Crystal, System, Theory, Remark, Bader atomic charge of Zr [e], Σq_Bader over the ligands [e], Outward displacement of the Zr atom [Å], Shortest bond length between the Zr atom and the surface [Å], Number of bonds anchoring the zirconium atom to the surface that remain
fluorine-terminated m-ZrO2(-111) with a F surface density of 18.0 nm⁻², "top Zr atom (originally bonded to 6 F; already out on the surface, 6.4 Å from its lattice site) carrying 1 N2H4, rebuilt surface, 1.33 nm² simulation cell", r2SCAN+rVV10, "a state may be metastable; includes a rearrangement of the surface; the surface has many rebuilt forms, and lower ones may exist; the surface is metastable, as it has a lower form", 2.77, 0.20, -1.44, 2.07, 5
β-ZrF4(100) with one added ZrF4 unit, "added Zr atom (originally bonded to 6 F) carrying 2 PEt3, periodic surface cell, 1.54 nm² in area", r2SCAN+rVV10, a state may be metastable; crowded by its periodic images, 2.66, 0.49, 0.45, 2.09, 3